* monoclinic LiAl5Sb4Te2 (C2, no. 5): r2SCAN+rVV10 volumetric mass density 4.19 g/cm³, E_hull (compound itself excluded from the hull) 62 meV atom⁻¹, cohesive energy of the solid 3.42 eV per atom
* monoclinic AlP (P2/m, no. 10): DD-r2SCANH excess of the smallest direct bandgap over the fundamental bandgap at the DD-r2SCANH level 0.12 eV